Q: What does r2SCAN give for CsGaH2 [Cmcm]?
A: The density is 3.77 g/cm³ and the cohesive energy is 2.36 eV/atom.

Q: What does r²SCAN+rVV10 give for Na2YbCdSb2 [Pmc21]?
A: The computed band gap is 0.09 eV.